## the reaction Ru(chd)(CO)3* → Ru(CO)3* + chd* on Ru(10-15) precovered with 11.8 H per nm², 1.69 nm² cell, chd: 1,3-cyclohexadiene
r2SCAN+rVV10//rev-vdW-DF2 results
remark: the same calculation in rev-vdW-DF2 missed its lab check on clean surfaces' barriers; an adsorbed state may be short-lived; DFT didn't follow the whole path
energy barrier for the surface reaction from the adsorbed initial state: 1.24 eV